When V_Si near the interface in SiO2/4H-SiC model 4, with SiO2 on both polar faces (SiO2 on carbon-face (000-1) 4H-SiC, site in the SiC 6.4 Å away from interface 2, with 4 nearest-neighbour C) is calculated with HSE (remark: one site in one model; this method missed its lab check), the U_eff (q = -2) is 0.36 eV and the U_eff (q = -3) is 0.46 eV.